Calculated properties

RPBE//rev-vdW-DF2 gives SiHCl3 on PF3-covered, Si-terminated CoSi2(111) (PF3 coverage 1.8 nm⁻²) (simulation cell of 1.12 nm² in the surface plane) (remark: the same calculation in rev-vdW-DF2 missed its lab check on clean surfaces) an E_ads (negative if bound) of 0.23 eV and an adsorption energy difference from the bare surface (positive if weaker) of 0.01 eV.
r2SCAN ΔSCF on r2SCAN+rVV10 geometries gives a surface O atom (bonded to H and 2 Zn; accepting an H bond from O; 0.2 Å above the adsorbate-free surface's top heavy atom; one of 2 alike) beside reacted AlCl3 (split into AlCl2 (on O and Zn) and Cl (on Zn)) on hydroxylated wurtzite ZnO(0001), with 5.6 bridging OH per nm² (coverage 0.92 per nm²) (remark: its lab check passed, but had no case like this; the slab has an unscreened polarization field; the slab's own field lowers the top's lines by roughly 0.2 eV against the substrate's; other products may be lower) a BE(O 1s) relative to E_vac of the surface prior to adsorption (single-line experimental calibration) of 534.38 eV, an E_B(O 1s) − E_B(substrate O 1s) of 1.11 eV and a ΔBE_initial(O 1s) vs. substrate peak of 0.06 eV.
ωB97X-D3(BJ) predicts that gaseous WO(CH3O)4 has a net dipole moment of 0.36 D.
rev-vdW-DF2 predicts that MoO2Cl2 on pristine β-Mo2N-type tetragonal W2N(001) (non-dissociative adsorption, θ = 0.68 nm⁻²) (remark: the surface is metastable, as it has a lower form) has a min. d(O–W), adsorbate O to surface W of 1.95 Å.
ωB97M-V/SMD//B3LYP-D4 predicts that the aqueous cleavage of the Si-O bond of Si(CH2CH2CF3)(OH)2-OSiH3 (a cluster model of a low-k film or a silane's monolayer) by HF (3 further explicit waters, etchant at 1 mol/L, associative path) (remark: this method missed its lab check) has a gas-phase electronic contribution to ΔG‡ at 25 °C of -0.1 kJ/mol, a continuum solvation term of the activation Gibbs energy ΔG‡ at 25 °C of -3.9 kJ/mol, a ZPE contribution to ΔG‡ at 25 °C of 10.0 kJ/mol, a thermal enthalpy contribution to ΔG‡ at 25 °C of -1.8 kJ/mol and an activation entropy term −TΔS‡ at 25 °C of 57.7 kJ/mol.
r2SCAN+rVV10 predicts that a surface O atom (bonded to 3 La, and to Mo of the adsorbate; 0.8 Å below the adsorbate-free surface's top heavy atom) beside intact adsorbed MoO2Cl2 on (0001) face of hexagonal-phase La2O3 after hydroxylation, with OH at an areal density of 10.0 nm⁻² (adsorbate coverage of 0.83 per nm²) (remark: one of several forms of this termination; the surface is metastable, as it has a lower form; partly dissociated, with a bond stretched by over 18%; a bond of the surface opens) has a minimum bond distance r_min(O–La) of 2.48 Å, a distance from O to its farthest bonded La neighbor of 2.71 Å and a length of the O-Mo bond to the adsorbed species of 1.86 Å.
HSE06 predicts that Si on Ga's site with added H near the interface of pseudomorphic Al0.25Ga0.75N on GaN(0001) (d = 3.6 Å into GaN, interface 1: Ga-polar GaN(0001)/Al0.25Ga0.75N) (remark: one site in one model) has a spin-only total magnetic moment of the supercell, charge state 0 of 0.00 μB.
ωB97X-D3(BJ) gives the reactant complex of the gas-phase ligand exchange Ru(EtCp)(dmpd) + AlCl3 → Ru(dmpd)Cl + Al(EtCp)Cl2 (singlet; dmpd: 2,4-dimethylpentadienyl) an Al-C internuclear distance for the bond formed in going from reactants to products of 2.85 Å and a Mayer bond order (MBO) of the Al–C bond created during the reaction of 0.05.
RPBE predicts that orthorhombic PtSi in Pnma, No. 62 (structure type MnP, b < a < c, shear plane (010), shear direction [100], all other σ_ij = 0) (remark: the same calculation in r2SCAN missed its lab check; in r2SCAN the structure is unstable, or nearly so, even before it's strained; another distortion may set in much earlier; the structure may change to another form before the highest stress; earlier instabilities weren't tested; the crystal gives way abruptly) has an ideal shear strength τ_max (first peak of true stress vs. strain) of 6.38 GPa.
ωB97M-V/SMD//B3LYP-D4 gives Si-Si oxidation by H2SO5(aq) at SiH(OH)-Si (edge of H-passivated Si10 cage, Si(100) cluster model) (microsolvated with 3 more H2O, 1 mol/L etchant, pre-formed etchant complex, alternative route, oxidation in a single step) (remark: this method missed its lab check) a Gibbs free energy barrier at 25 °C (largest rise from the reactants or any preceding minimum) of 105.4 kJ/mol.
harmonic transition-state theory on rev-vdW-DF2 predicts that the reaction BH2OC(CH3)(CHC(CH3)(O))* → acac* + BH2* on Rh(100) (acac: acetylacetonate) (remark: this method missed its lab check on barriers; a lower, chelated state may have been missed; further bonds break past the saddle) has a log10 of the rate constant of the forward reaction in s⁻¹ at 200 °C of 4.8, a log10 of the rate constant of the forward reaction in s⁻¹ at 300 °C of 6.3 and a log10 of the rate constant of the forward reaction in s⁻¹ at 400 °C of 7.3.
PBEsol on r2SCAN+rVV10 geometries gives a shorted capacitor of polar (Pca21) Hf0.5Zr0.5O2 (001) between O-ended RuO2(100) electrodes (8 cation planes thick, ordered alloy, rutile RuO2 strained to fit the film, abrupt single-domain model, polarization counted from cubic fluorite, with 1 O removed for each outermost cation at its top interface, polarized away from the top interface) (remark: the same calculation in HSE06 missed its lab check; an electrode reconstructed; sensitive to spin) an electron SBH at the interface on the tail side of the polarization vector of 1.90 eV, an electron injection barrier at the electrode to which the polarization points of 1.49 eV, a Schottky barrier for holes Φ_Bp (P away from the contact) of 2.13 eV and a p-type Schottky barrier with polarisation pointing towards the interface of 2.54 eV.